Computed values

Compound; Case; Functional; Remark; Adsorption energy (negative if bound) [eV]
HCOOH on hydroxylated wz-ZnO(0001) with 5.6 nm⁻² bridging OH; adsorbed without dissociation, 0.92/nm²; HSE06-D3//r²SCAN+rVV10; "not checked against measurements; the slab has an unscreened polarization field; at best metastable, as a reacted form is lower in r2SCAN+rVV10; a bond of the surface opens"; -1.53